rock salt AlN with As on 4.17% of the anion sites, stress-free, Al48N46As2 cell / r2SCAN+rVV10 / mean Bader charge of Al 2.53 e / mean Bader charge of N -2.54 e / mean Bader charge of As -2.42 e
layered hexagonal AlN co-doped with 2.08 cat% Li and 4.17 cat% Si, held flat, stress-free, one quasi-random Al45Si2LiN48 cell / r2SCAN+rVV10 / mean Bader charge of Al 2.53 e / mean Bader charge of Si 3.17 e / mean Bader charge of Li 0.87 e / mean Bader charge of N -2.52 e
zinc blende Al0.75Sc0.25N with Ca on 8.33% of the cation sites and Zr on 8.33% of the cation sites, stress-free, one quasi-random Al28Sc12Zr4Ca4N48 cell / r2SCAN+rVV10 / mean Bader charge of Al 2.48 e / mean Bader charge of Sc 1.85 e / mean Bader charge of Ca 1.42 e / mean Bader charge of Zr 2.24 e / mean Bader charge of N -2.21 e
layered hexagonal Al0.75Sc0.25N co-doped with 8.33 cat% Zn and 8.33 cat% Zr, held flat, stress-free, one quasi-random Al28Sc12Zr4Zn4N48 cell / r2SCAN+rVV10 / mean Bader charge of Al 2.51 e / mean Bader charge of Zr 2.32 e / mean Bader charge of Sc 1.89 e / mean Bader charge of Zn 1.11 e / mean Bader charge of N -2.22 e
tetragonal (P42/nmc) ZrO2 with Al on 6.25% of the cation sites and Cl on 3.12% of the anion sites, stress-free, one quasi-random Zr30Al2O62Cl2 cell / r2SCAN+rVV10 / mean Bader charge of Al 2.57 e / mean Bader charge of Zr 2.69 e / mean Bader charge of O -1.36 e / mean Bader charge of Cl -0.75 e
(Ca, O)-codoped rock-salt Al0.75Sc0.25N with 2.08% of the cations replaced by Ca and 2.08% of the anions by O, stress-free, one quasi-random Al35Sc12CaN47O cell / r2SCAN+rVV10 / mean Bader charge of Al 2.53 e / mean Bader charge of Sc 1.90 e / mean Bader charge of Ca 1.38 e / mean Bader charge of N -2.36 e / mean Bader charge of O -1.55 e
zinc-blende Al0.75Sc0.25N co-doped with 4.17% Si on the cation sublattice and 4.17% C on the anion sublattice, stress-free, one quasi-random Al34Sc12Si2C2N46 cell / r2SCAN+rVV10 / mean Bader charge of Al 2.48 e / mean Bader charge of Sc 1.87 e / mean Bader charge of Si 3.04 e / mean Bader charge of N -2.32 e / mean Bader charge of C -2.99 e
rock salt-type Al0.67Sc0.33N:Ca,Hf (4.17% Ca, 4.17% Hf, relative to all cations), stress-free, one quasi-random Al28Sc16Hf2Ca2N48 cell / r2SCAN+rVV10 / mean Bader charge of Al 2.52 e / mean Bader charge of Sc 1.89 e / mean Bader charge of Ca 1.36 e / mean Bader charge of Hf 2.41 e / mean Bader charge of N -2.25 e